At the r2SCAN on HSE06 geometries level, an interstitial oxygen atom neighboring an interstitial oxygen atom in beta-Si₃N₄ (charge -1, spin 1/2, about C1 symmetry, nucleus: N with 1 N at 1.36 Å and 2 Si at 1.71 to 2.14 Å, part of the defect and with the most spin) shows a ¹⁴N quadrupole coupling constant e²qQ/h of -4.59 MHz and a Voronoi spin population of the atom of 0.669 electrons.